First-principles data

r2SCAN+rVV10 run on Pr₄Te₃Se (Pm3̄m) (remark: 4f moments left out) finished: net magnetic moment = 0.00 μB per atom
r2SCAN run on Mg5Ga6 (Cmmm), (131) surface finished: work function = 4.03 eV
HSE06 run on Mg₂V₄O₉ (C2/c) finished: calculated band gap = 2.14 eV
Meep, on r2SCAN with the gap of HSE06 run on Ag4HgGe2S7 (Cc) finished: efficiency of a flat lens's zone at 532 nm = 25.7 %
r2SCAN run on zircon-type ZrSiO₄ finished: density = 4.63 g/cm³, energy above competing phases = -41 meV/atom, cohesive energy = 7.02 eV/atom [experimental value: density = 4.7 g/cm³ (α)]
r2SCAN run on LaMg₂Ni₉ (R3̄m), (101̄4) surface finished: surface energy = 1.78 J/m²
r2SCAN run on Li₂RuO₃ (C2/m) finished: bulk modulus = 124 GPa
HSE06 run on Li₂Mg₃Si₂ (R3m) finished: lattice thermal conductivity along a at 300 K by the Boltzmann equation in HSE06 = 3.12 W/(m K), lattice thermal conductivity along b at 300 K by the Boltzmann equation in HSE06 = 3.12 W/(m K), lattice thermal conductivity along c at 300 K by the Boltzmann equation in HSE06 = 3.41 W/(m K), free path beyond which half of the heat is carried at 300 K by the Boltzmann equation in HSE06 = 23.5 nm, mean lattice thermal conductivity with one isotope of each element at 300 K by the Boltzmann equation in HSE06 = 3.25 W/(m K), share of the heat-carrying phonons' scattering that is by four-phonon collisions at 300 K by the Boltzmann equation in HSE06 = 8.7 %
TASK run on Rb₃Ag₃P₂ (R3̄m) finished: calculated excess of the least direct gap over the band gap in TASK = 0.00 eV
r2SCAN run on BeSiSb₂ (I4̄2d) finished: shear modulus = 45 GPa, Young's modulus = 109 GPa
G0W0@r2SCAN run on MgS (F-43m) finished: calculated least direct gap by G0W0 with spin-orbit coupling = 5.55 eV, calculated excess of the least direct gap over the band gap by G0W0 with spin-orbit coupling = 0.00 eV
r2SCAN run on Sr₇Pb₃N₂ (Pmna), (1 3 0) surface finished: surface energy = 0.76 J/m²
r2SCAN run on MgInGaO₄ (P4₁22) finished: electronic permittivity by r2SCAN = 3.75
r2SCAN run on Ba₆CeO₈ (Fm3̄m) finished: formation energy = -2.97 eV per atom
r2SCAN+U run on Ni4V2O9 (P-3c1) finished: volume = 9.7 Å³ per atom
HSE06 run on Cu₂GaAlSe₄ (I4̄) finished: calculated least direct gap = 1.78 eV, calculated band gap with spin-orbit coupling = 1.73 eV [experimental value: CuAl0.5Ga0.5Se2 (alloy): band gap = 2.21 eV (single crystal, 10 K, from A exciton series, wavelength-modulated reflectivity)]
r2SCAN run on Sr₃ZnO₄ (R3̄c) finished: lattice thermal conductivity in its best direction at 300 K by the Boltzmann equation in r2SCAN = 3.05 W/(m K)
r2SCAN+rVV10 run on ZrMo2O8 (C2/c) finished: bulk modulus = 106 GPa [experimental value: ZrMo2O8 (α, P-31c): bulk modulus = 17 GPa]
r2SCAN run on Ti₅Mo₃ (R3̄m) finished: bulk modulus = 154 GPa
r2SCAN+rVV10 run on Ca₄Mg₃H₁₄ (P6̄2m) finished: volume = 10.8 Å³ per atom
r2SCAN with spin-orbit coupling run on Na₂HgO₂ (I4/mmm) finished: band gap with spin-orbit coupling in r2SCAN = 1.95 eV
r2SCAN run on Ag₂FeSiS₄ (Pmn2₁) finished: largest atomic moment = 3.25 μB, magnetisation = 0.00 T, lead of parallel spins over the best other order = -6 meV per magnetic atom
r2SCAN run on ScNbPd₂Sn₂ (R3m) finished: volume = 20.6 Å³ per atom
r2SCAN run on langasite Ba₃Fe₃TaSi₂O₁₄ finished: free path beyond which half of the heat is carried at 300 K by the Boltzmann equation in r2SCAN = 29.3 nm, share of the heat-carrying phonons' scattering that is by four-phonon collisions at 300 K by the Boltzmann equation in r2SCAN = 8.1 %
r2SCAN run on HgSnS3 (C2221), temperature: 300, grain: 20 finished: lattice thermal conductivity in its best direction at 300 K by the Boltzmann equation in r2SCAN = 0.80 W/(m K), mean lattice thermal conductivity with one isotope of each element at 300 K by the Boltzmann equation in r2SCAN = 0.67 W/(m K), share of the heat-carrying phonons' scattering that is by four-phonon collisions at 300 K by the Boltzmann equation in r2SCAN = 34.4 %, free path beyond which half of the heat is carried at 300 K by the Boltzmann equation in r2SCAN = 15.2 nm, lattice thermal conductivity along a at 300 K by the Boltzmann equation in r2SCAN = 0.65 W/(m K), lattice thermal conductivity along b at 300 K by the Boltzmann equation in r2SCAN = 0.53 W/(m K)
HSE06 run on BiAsTeSe₂ (R3m) finished: calculated least direct gap = 0.69 eV
HSE06 run on MgAl₂Te₄ (I4̄) finished: volume = 32.8 Å³ per atom
r2SCAN run on RuNbO₄ (Cmmm) finished: width of the hyperbolic range of photon energy = 0.00 eV, chroma C* = 5, lightness L* = 57, redness a* = -1, yellowness b* = 5, least plasma energy over polarisations = 2.37 eV
r2SCAN run on Er₅HgTl₃ (P6₃/mcm), (101̄1) surface finished: surface energy = 1.11 J/m²
r2SCAN run on Sr₃Ge₂N₂ (P2₁/m) finished: width of the clear window above the lowest plasmon = 0.39 eV, width of the hyperbolic range of photon energy = 0.80 eV, chroma C* = 7, lightness L* = 63, redness a* = -7, yellowness b* = -1
r2SCAN run on MgZr₂Ag (P4mm) finished: formation energy = -0.10 eV per atom
r2SCAN+rVV10 run on BaLaCuSe₃ (Pnma), (1 0 1) surface finished: ionization potential = 4.83 eV